Formula & Space group & Case & Method & Remark & Result \\
\hline
Y$_4$BeI$_5$ & No. 12 & - & r²SCAN+rVV10 & - & net spin moment 0.00 μB per atom \\
CaPb$_3$ & No. 221 & - & DFT (r2SCAN) & - & enthalpy of formation -0.41 eV atom⁻¹ \\
ScTi4N5 & Immm & (010) surface & RPBE & on (010), with the saddle 0.05 eV below the gas & dissociative adsorption barrier of gas-phase H$_2$O (RPBE) 0.00 eV \\
Zr$_2$CoP & No. 11 & (1 0 $\bar{1}$) facet, treated as non-magnetic & DFT-PBEsol & - & surface energy per unit area 1.69 J m⁻² \\
Ti$_4$InN & No. 12 & - & DFT (r2SCAN) & - & shear modulus 58 GPa; elastic modulus (E) 151 GPa \\
Pd$_4$Se & No. 114 & - & DFT (r2SCAN) & - & mean atomic volume 15.8 Å^3/atom \\
CaRhAu & No. 74 & (0 1 1) facet & DFT (r2SCAN) & - & surface energy per unit area 1.09 J m⁻² \\
RbUCl$_6$ & No. 148 & - & r²SCAN+rVV10 & the magnetic order is undecided & net spin moment 0.12 μB per atom \\